| formula | space group | case | method | remark | result |
|---|---|---|---|---|---|
| NiC4N2H8O4 | C2/m | Cl substituting for O, 1 in 8 | SCAN+rVV10 | - | net spin moment of the cell 5 μB; largest spin moment on one atom 1.666 μB |
| In4Ga3PAs6 | P1 | neutral In vacancy (site 1 of 4), 28-atom cell | mTASK | doubtful: the moment doesn't fit the electron count, so bands are partly filled on this k-mesh | net spin moment of the cell 1.543 μB; largest spin moment on one atom 0.297 μB |
| MoO3-II | P21/m | Gd substituting for Mo, 1 in 8 | r2SCAN+rVV10 | - | net spin moment of the cell 4 μB; largest spin moment on one atom 6.914 μB |
| CaFeOSe | Pnma | neutral calcium vacancy defect, calculated in a cell of 32 atoms | DFT (PBEsol) | doubtful | net spin moment of the cell 0.255 μB; largest spin moment on one atom 3.018 μB |
| Mg2CdZnO4 | I-42m | silver incorporated on the cadmium sublattice, 1 out of 8 | DFT (r2SCAN) | - | net spin moment of the cell 1 μB; largest spin moment on one atom 0.288 μB |
| ScBiS3 | P21/m | P substituting for S (next to 3 Bi), 1 in 24 | DFT (r2SCAN) | - | net spin moment of the cell 1 μB; largest spin moment on one atom 0.516 μB |
| CaGe2O5 | P-1 | C substituting for O (site 4 of 5), 5% C | vdW-DF2 | - | net spin moment of the cell 2 μB; largest spin moment on one atom 1.542 μB |
| InGaZnO4 | R3m | Cr substituting for In, 1 in 4 | r2SCAN+rVV10 | - | net spin moment of the cell 3 μB; largest spin moment on one atom 2.643 μB |
| InGaB2N4 | I-42m | neutral indium vacancy defect, calculated in a cell of 32 atoms | OFR2 | - | net spin moment of the cell 2.983 μB; largest spin moment on one atom 0.473 μB |
| CdZn2O3 | Cc | nitrogen incorporated on the oxygen sublattice (site 1 of 3), 1 out of 18 | DFT (PBEsol) | - | net spin moment of the cell 1 μB; largest spin moment on one atom 0.332 μB |
| Na2AcYSe4 | P2/m | neutral selenium vacancy defect (next to 2 Ac, 3 Na and 1 Y), calculated in a cell of 32 atoms | DFT (r2SCAN) | - | net spin moment of the cell 0.000 μB; largest spin moment on one atom 0.103 μB |
| Co6Ni7Cu | P3m1 | silver incorporated on the nickel sublattice (site 6 of 7), 14.3% Ag substitution | v2-sregTM | doubtful | net spin moment of the cell 14.23 μB |
| Hf3N2O3 | Cmc21 | neutral N interstitial, 32-atom cell | LMBJ | - | net spin moment of the cell 1 μB; largest spin moment on one atom 0.312 μB |
| tavorite VPO4F | - | neutral phosphorus vacancy defect, calculated in a cell of 28 atoms | DFT (r2SCAN) | - | net spin moment of the cell 1 μB; largest spin moment on one atom 0.164 μB |
| Cu2CoSiO5 | C2/m | indium incorporated on the cobalt sublattice, 1 out of 4 | LDA+U | - | net spin moment of the cell 16 μB; largest spin moment on one atom 2.715 μB |
| double perovskite Ba2MgUO6 | - | neutral hydrogen interstitial, calculated in a cell of 40 atoms | TASK | - | net spin moment of the cell 1 μB; largest spin moment on one atom 0.601 μB |
| MgZn3W4O16 | P2 | neutral Zn-on-W antisite (site 1 of 3), 24-atom cell | DFT (PBEsol) | - | net spin moment of the cell 4 μB; largest spin moment on one atom 0.751 μB |
| CdSnP2 chalcopyrite | - | rhenium incorporated on the tin sublattice, 1 out of 10 | MS1 | - | net spin moment of the cell 1 μB; largest spin moment on one atom 0.525 μB |
| CaAl2O4 | P21/m | Mn substituting for Ca, 1 in 4 | DFT (r2SCAN) | - | net spin moment of the cell 5 μB; largest spin moment on one atom 4.451 μB |
| Cs2KIrF6 | Fm-3m | lead incorporated on the iridium sublattice, 1 out of 4 | DFT (PBEsol) | - | net spin moment of the cell 1 μB |
| CsNa2CuO2 | I4/mmm | neutral sodium vacancy defect, calculated in a cell of 30 atoms | DFT (PBEsol) | - | net spin moment of the cell 1 μB; largest spin moment on one atom 0.094 μB |
| JBW-type SiO2 | - | nitrogen incorporated on the oxygen sublattice (site 2 of 4), 1 out of 24 | DFT (PBEsol) | - | net spin moment of the cell 1 μB; largest spin moment on one atom 0.554 μB |
| InAlN2 | P3m1 | neutral N vacancy (next to 3 Al and 1 In), 36-atom cell | r2SCAN+D3(BJ) | doubtful | net spin moment of the cell 0.475 μB; largest spin moment on one atom 0.016 μB |
| Al4N3P | Cmc21 | neutral nitrogen vacancy defect (site 1 of 2), calculated in a cell of 48 atoms | DFT (PBEsol) | - | net spin moment of the cell 1 μB; largest spin moment on one atom 0.051 μB |
| wurtzite MgSe | P63mc | Re substituting for Mg, 1 in 36 | DFT (PBEsol) | doubtful: two programs disagree under PBEsol | net spin moment of the cell 5 μB; largest spin moment on one atom 3.022 μB |
| Be3CdZn3S7 | R3m | neutral Li interstitial, 42-atom cell | hybrid DFT (HSE06) | doubtful | net spin moment of the cell 0.000 μB; largest spin moment on one atom 0.000 μB |
| Ba2ZrPdO6 | Fm-3m | vanadium incorporated on the zirconium sublattice, 1 out of 4 | optB88-vdW+U | doubtful | net spin moment of the cell 0.405 μB; largest spin moment on one atom 0.143 μB |
| V2CdBr6 | - | neutral bromine vacancy defect (next to 1 Cd and 2 V) in a sheet, calculated in a cell of 27 atoms | r2SCAN+rVV10 | not the ground state | net spin moment of the cell 17 μB; largest spin moment on one atom 2.645 μB |
| zircon-type LuVO4 | I41/amd | Ag substituting for Lu, 1 in 6 | r2SCAN+D3(BJ)-ATM | - | net spin moment of the cell 0.000 μB; largest spin moment on one atom 0.373 μB |
| ordered AlP0.875As0.125 | Amm2 | mercury incorporated on the aluminum sublattice (site 6 of 6), 1 out of 16 | v2-sregTM | doubtful | net spin moment of the cell 0.335 μB; largest spin moment on one atom 0.039 μB |
| InGa2TeSe2 | P3m1 | phosphorus incorporated on the tellurium sublattice (site 2 of 2), 1 out of 8 | rVV10 | doubtful | net spin moment of the cell 0.321 μB; largest spin moment on one atom 0.034 μB |
| Mg2PN3 | Cmc21 | gold incorporated on the phosphorus sublattice, 1 out of 6 | PBEsol+SOC | - | net spin moment of the cell 1.921 μB; largest spin moment on one atom 0.432 μB; largest orbital moment on one atom, in size 0.128 μB |